L21 Co<sub>2</sub>FeGa(111) on trigonal lanthanum oxyselenide (0001) | r2SCAN+rVV10 with HSE06 band edges (remark: this method failed a lab check: a barrier's change between two metals on one substrate) | electron barrier 0.97 eV | hole barrier 2.29 eV